PBEsol predicts that monoclinic Li₅InO₄ [P2/m] has an electron effective mass of 0.50 m_e.

HSE06 gives hexagonal ordered LiBaP₀.₅As₀.₅ [P6̄m2] (remark: doubtful) an electron effective mass of 0.27 m_e.